{"formula": "orthorhombic YGeSi(041) surface", "sg": "No. 63", "xc": "r2SCAN", "work function φ [eV]": 4.24}
{"formula": "AuPN2", "sg": "I-42d", "case": "(310) surface", "xc": "r2SCAN", "work function φ [eV]": 5.35}
{"formula": "MgZn2-type Mg2Ba(10-12) surface", "xc": "r2SCAN+rVV10", "work function φ [eV]": 2.56}
{"formula": "monoclinic AlZn2Ag2(112) surface", "sg": "No. 15", "xc": "r2SCAN", "work function φ [eV]": 4.26}
{"formula": "Mn2FeZnN", "sg": "P4/mmm", "case": "(111) surface", "xc": "r2SCAN", "work function φ [eV]": 4.73}
{"formula": "Ti2Be2Ga", "sg": "P4/mbm", "case": "(211) surface", "xc": "r2SCAN", "work function φ [eV]": 4.37}
{"formula": "hexagonal Pt3Sc3Li2(21-30) surface", "sg": "No. 193", "xc": "r2SCAN", "work function φ [eV]": 3.57}
{"formula": "Ca2Cu2Ag", "sg": "Cmmm", "case": "(010) surface", "xc": "r2SCAN", "work function φ [eV]": 3.49}
{"formula": "rhombohedral Ba3O(10-10) surface", "sg": "No. 148", "xc": "r2SCAN", "work function φ [eV]": 2.43}
{"formula": "tetragonal Co4Mn3Ge(112) surface", "sg": "No. 139", "xc": "r2SCAN", "work function φ [eV]": 4.01}
{"formula": "SrAcAl", "sg": "P63/mmc", "case": "(11-23) surface", "xc": "r2SCAN", "work function φ [eV]": 2.70}
{"formula": "fcc La", "sg": "Fm-3m", "case": "(111) surface", "xc": "r2SCAN+rVV10", "work function φ [eV]": 3.36, "experiment": "La (P63/mmc): work function = 3.4 eV (polycrystal, preferred literature value)"}
{"formula": "rhombohedral Ir3Ce(0001) surface", "sg": "No. 166", "xc": "r2SCAN", "work function φ [eV]": 3.19}
{"formula": "tetragonal Ni2MgNd2(110) surface", "sg": "No. 127", "case": "non-spin-polarized", "xc": "r2SCAN", "work function φ [eV]": 3.14}
{"formula": "monoclinic BiCd(001) surface", "sg": "No. 12", "xc": "r2SCAN+D4", "work function φ [eV]": 4.14}
{"formula": "rhombohedral Al15Mg2Ba2(10-11) surface", "sg": "No. 166", "xc": "r2SCAN+rVV10", "work function φ [eV]": 3.49}